{"formula": "Ga2O3 in the amorphous state", "case": "O atom (bonded to 3 Ga at 1.81 to 1.93 Å), defect-free, quenched sample 8", "xc": "r2SCAN with semicore states", "remark": "such values missed their lab check; a learned potential made the glass", "¹⁷O NMR quadrupolar coupling parameter C_Q [MHz]": 5.18}
{"formula": "C vacancy with added H near the interface of nitrided SiO2 on the polar faces of 4H-SiC", "case": "3.8 Å into the 4H-SiC from interface 1, the Si face, (0001), of 4H-SiC against nitrided SiO2", "xc": "HSE06", "remark": "one site in one model; the passivant doesn't stay bonded at the defect; the defect moves or rebonds away from this site", "total spin magnetisation in charge state -2 [μB]": 1, "d(H–C), shortest bond of the H atom, q = -2 [Å]": 1.096, "IAO charge of the H atom, charge state -2 [e]": 0.20, "maximum on-site spin moment from Hirshfeld partitioning, on Si, charge state -2 [μB]": 0.29}
{"formula": "β-Si3N4(0001) with surface group densities of 6.0 nm⁻² for NH2 and 6.0 nm⁻² for NH", "case": "etch step (*N)SiF3 + HCl(g) + NH3(g) → *NH + NH3(g) + SiClF3(g) (HCl breaking the last Si-N back bond, with NH3 as the proton's relay; once the site has reacted with 2 HF), 1.50 nm² cell", "xc": "HSE06-D3(BJ)//r2SCAN+rVV10", "remark": "r2SCAN+rVV10 missed its lab check on barriers; a higher saddle may lie on the way; a proton is already shared or passed in the adsorbed state", "Ea (from the adsorbed state) [eV]": 1.40, "overall activation energy (maximum energy rise from any state to any later state, desorption included) [eV]": 1.65}
{"formula": "zinc-blende ZnS(110), with one H2S for each top Zn, a third of them split into SH and H", "case": "surface Zn atom (bonded to 3 S, and to N of the adsorbate; 2.0 Å below the adsorbate-free surface's top heavy atom) beside reacted aniline (bonded to the surface, from which H2S came loose), coverage 0.82 per nm²", "xc": "r2SCAN ΔSCF on r2SCAN+rVV10 geometries", "remark": "its lab check passed, but had no case like this; the surface is metastable, as it has a lower form; its calibration, in a metal, may not carry over; other products may be lower", "Zn 2p3/2 binding energy (referenced to the vacuum level of the adsorbate-free surface, calibrated to one measured line) [eV]": 1026.76}
{"formula": "α-cristobalite SiO2(101) surface with 4.9 single silanol groups per nm²", "case": "band of the antisymmetric Si-O stretch of O bonded to two Si (one mode per cell) at the reacting site after the step O-H* + SiMe3Cl → O-SiMe2Cl* + CH4, 1.6 nm² cell", "xc": "r2SCAN+rVV10", "remark": "not checked against measurements; the product may have lower forms", "per-cell infrared absorption intensity for light polarized normal to the surface [km/mol]": 370}
{"formula": "monoclinic O2Zr", "case": "Cl(O)-N(O) complex, charge +3, spin 1/2, on the O site with 3 Zr at a mean 2.09 Å and the O site with 3 Zr at a mean 2.09 Å, about C1 symmetry, nucleus: O with 3 Zr at 2.07 to 2.14 Å, 2.7 Å from the atom with the most spin", "xc": "DD-PBE0 on HSE06 geometries", "isotropic part of the ¹⁷O hyperfine tensor [MHz]": -9.01, "anisotropic ¹⁷O hyperfine coupling constant b (A∥ = a + 2b) [MHz]": -5.06, "¹⁷O quadrupole coupling constant [MHz]": -0.98, "Voronoi atomic spin population ρ [electrons]": 0.029}
{"formula": "rhombohedral AlLaO3", "sg": "R-3c, no. 167", "case": "Si(Al)-v(O) complex, in its lowest form at each charge", "xc": "HSE06", "remark": "rough, as the host's stress is far from linear; the pair may not be bound; not checked against measurements", "lowest eigenvalue of the elastic dipole tensor in charge state +3, with the Fermi level at the VBM (positive for lattice expansion) [eV]": -3.2, "P2 (principal elastic dipole components ordered P1 ≤ P2 ≤ P3, positive = expansive), q = +3, EF = E_VBM [eV]": -1.9, "largest eigenvalue of the defect force-dipole tensor at charge +3, with the Fermi level at the valence band edge (positive when the defect expands the lattice) [eV]": 1.2}
{"formula": "amorphous In-Ga-Zn-O (In:Ga:Zn = 3:2:1)", "case": "O atom (bonded to 2 In, 1 Ga and 1 Zn; to 1 In, 1 Ga and 2 Zn without the defect; 3.52 Å from the defect) at interstitial H (charge -1; as a hydroxyl; nearest metals Ga at 2.4 Å, In at 2.8 Å, Zn at 2.9 Å, Zn at 3.0 Å and Ga at 3.6 Å)", "xc": "r2SCAN", "remark": "such values missed their lab check; a learned potential made the glass; it may ionize in a larger cell; metals trap two of the electrons, and in HSE06 such forms are almost never as stable as charge +1; includes a lasting rearrangement of the glass", "¹⁷O NMR quadrupolar coupling parameter C_Q [MHz]": 1.03, "asymmetry parameter η of the electric field gradient tensor": 0.89}
{"formula": "bare Ir(111) surface", "case": "ordered monolayer of the phosphonic acid C12H11O3P (R-PO(OH)2 → RPO3H* + ½ H2, R = biphenyl-4-yl), 3.93 molecules per nm², 2 per cell", "xc": "rev-vdW-DF2", "remark": "this kind of calculation missed its lab check; such changes were mostly too negative", "work function change upon coating [eV]": -2.15}
{"formula": "MgO (100) surface, no adsorbates", "case": "reaction Mg* + 2 HCl(g) + N2H4(g) → Mg vacancy holding 2 H + MgCl2(N2H4)(g) at a top Mg atom (originally bonded to 5 O), 1.41 nm² cell", "xc": "RPBE//r2SCAN+rVV10", "remark": "not checked against measurements", "overall reaction energy per removed atom [eV]": -0.26}
{"formula": "Ta2O5 in the amorphous state", "case": "one Kr atom", "xc": "transition-state theory on PBE0-D3(BJ) on r2SCAN+rVV10 geometries", "remark": "not checked against measurements; a learned potential made the glass; uncertain by an order of magnitude or more; a real film may be far more permeable; in some cells one of the path's saddles is unconfirmed, so the barrier may be too low, or the energy may include a settling of the glass", "common logarithm of the infinite-dilution permeability in mol m⁻¹ s⁻¹ Pa⁻¹ at T = 25 °C (median of 5 supercells)": -76.4, "common logarithm of the infinite-dilution permeability in mol m⁻¹ s⁻¹ Pa⁻¹ at T = 200 °C (median of 5 supercells)": -53.5, "common logarithm of the infinite-dilution permeability in mol m⁻¹ s⁻¹ Pa⁻¹ at T = 400 °C (median of 5 supercells)": -41.9}
{"formula": "fluorinated m-HfO2(-111) with 18.3 F/nm²", "case": "reaction Hf(THF)* + 4 F* → Hf vacancy + HfF4(THF)(g) at a top Hf atom (originally bonded to 6 F; already out on the surface, 6.3 Å from its lattice site), in a rebuilt form of the surface, 1.31 nm² cell", "xc": "RPBE//r2SCAN+rVV10", "remark": "not checked against measurements; a state may be metastable; the surface has many rebuilt forms, and lower ones may exist; the surface is metastable, as it has a lower form", "energy change on desorption of the etch product [eV]": 0.36}